Calculations on a full inhibitor layer of (dimethylamino)dimethyl(octyl)silane (bound by SiMe2(nOct)(NMe2) → SiC12H28N* + ½ H2) on bare Mo(110) surface (2.6 molecules per nm² in a 1.54 nm² surface cell) with r²SCAN+rVV10 (remark: this method missed its lab check on layers' densities and losses) yield a mean reaction energy per molecule of -1.48 eV and a reaction energy of putting back the most weakly held molecule of -0.92 eV.
Calculations on a full inhibitor layer of 1,3-diisopropylimidazol-2-ylidene (bound by IiPr → C9H15N2* + ½ H2) on bare Ru(0001) surface (1.9 molecules per nm² in a 1.57 nm² surface cell) with RPBE//r²SCAN+rVV10 (remark: r2SCAN+rVV10 missed its lab check on layers' densities and losses) yield a mean reaction energy per molecule of 1.11 eV and a reaction energy of putting back the most weakly held molecule of 2.24 eV.
With ωB97M-V//r²SCAN+rVV10, we obtain for a full inhibitor layer of acetic acid (bound by AcOH + OH* → C2H3O2* + H2O) on amorphous Al2O3 with 7.2 OH per 100 Å² of surface (5.4 molecules per nm² in a 1.11 nm² surface cell) (remark: r2SCAN+rVV10 missed its lab check on layers' densities and losses; one patch of a glass that a learned potential made; the full layer is unfavourable at 200 °C and 100 Pa; the slab has a lower form) a mean reaction energy per molecule of -0.38 eV and a reaction energy of putting back the most weakly held molecule of -0.05 eV.
With HSE06-D3(BJ)//r²SCAN+rVV10, we obtain for a full inhibitor layer of (tert-butyl)(dimethylamino)dimethylsilane (bound by SiMe2(tBu)(NMe2) + H* → SiC6H15* + C2H7N) on amorphous SiO2 with 4.1 OH per 100 Å² of surface (2.1 molecules per nm² in a 1.45 nm² surface cell) (remark: r2SCAN+rVV10 missed its lab check on layers' densities and losses; one patch of a glass that a learned potential made; the slab has a lower form) a mean reaction energy per molecule of -1.07 eV and a reaction energy of putting back the most weakly held molecule of -0.83 eV.
Calculations on a full inhibitor layer of benzenethiol (bound by PhSH + NH2* → C6H5S* + NH3) on amorphous Si3N4 with 4.3×10¹⁴ cm⁻² NH2 and 4.3×10¹⁴ cm⁻² NH (3.4 molecules per nm² in a 1.16 nm² surface cell) with ωB97M-V//r²SCAN+rVV10 (remark: r2SCAN+rVV10 missed its lab check on layers' densities and losses; one patch of a glass that a learned potential made; the slab has a lower form; this layer may not form) yield a mean reaction energy per molecule of -0.33 eV and a reaction energy of putting back the most weakly held molecule of -0.10 eV.
Calculations on a full inhibitor layer of (dimethylamino)trimethylsilane (bound by SiMe3(NMe2) → SiC5H14N* + ½ H2) on bare W(110) surface (2.0 molecules per nm² in a 1.48 nm² surface cell) with optB88-vdW//r²SCAN+rVV10 (remark: r2SCAN+rVV10 missed its lab check on layers' densities and losses) yield a mean reaction energy per molecule of -1.22 eV and a reaction energy of putting back the most weakly held molecule of -1.13 eV.
Calculations on a full inhibitor layer of butanethiol (bound by BuSH → C4H9S* + ½ H2) on bare Pt(111) surface (5.4 molecules per nm² in a 1.67 nm² surface cell) with r²SCAN+rVV10 (remark: this method missed its lab check on layers' densities and losses) yield a mean reaction energy per molecule of -1.69 eV and a reaction energy of putting back the most weakly held molecule of -1.17 eV.
Calculations on a full inhibitor layer of acetic acid (bound by AcOH + OH* → C2H3O2* + H2O) on native copper oxide modeled as Cu2O(100) with 5.6 bridging OH nm⁻² (5.6 molecules per nm² in a 1.43 nm² surface cell) with r²SCAN+rVV10 (remark: this method missed its lab check on layers' densities and losses) yield a mean reaction energy per molecule of -0.23 eV and a reaction energy of putting back the most weakly held molecule of -0.09 eV.
Calculations on a full inhibitor layer of butanoic acid (bound by nPrCOOH → C4H7O2* + ½ H2) on bare Cu(111) surface (6.1 molecules per nm² in a 1.48 nm² surface cell) with optB88-vdW//r²SCAN+rVV10 (remark: r2SCAN+rVV10 missed its lab check on layers' densities and losses) yield a mean reaction energy per molecule of -0.87 eV and a reaction energy of putting back the most weakly held molecule of -0.81 eV.
With HSE06-D3(BJ)//r²SCAN+rVV10, we obtain for a full inhibitor layer of butanethiol (bound by BuSH + OH* → C4H9S* + H2O) on hydroxylated m-ZrO2(-111) with 4.5 bridging OH/nm² (3.0 molecules per nm² in a 1.33 nm² surface cell) (remark: r2SCAN+rVV10 missed its lab check on layers' densities and losses) a mean reaction energy per molecule of -0.58 eV and a reaction energy of putting back the most weakly held molecule of -0.36 eV.
Calculations on a full inhibitor layer of trimethoxy(propyl)silane (bound by Si(nPr)(OMe)3 + H* → SiC5H13O2* + CH4O) on amorphous HfO2 with 6.7 OH per 100 Å² of surface (2.5 molecules per nm² in a 1.19 nm² surface cell) with ωB97M-V//r²SCAN+rVV10 (remark: r2SCAN+rVV10 missed its lab check on layers' densities and losses; one patch of a glass that a learned potential made) yield a mean reaction energy per molecule of -0.98 eV and a reaction energy of putting back the most weakly held molecule of -0.67 eV.
With optB88-vdW//r²SCAN+rVV10, we obtain for a full inhibitor layer of butanethiol (bound by BuSH → C4H9S* + ½ H2) on pristine (100) surface of TiN (5.6 molecules per nm² in a 1.78 nm² surface cell) (remark: r2SCAN+rVV10 missed its lab check on layers' densities and losses; its electronic state is in doubt) a mean reaction energy per molecule of -1.49 eV and a reaction energy of putting back the most weakly held molecule of -1.04 eV.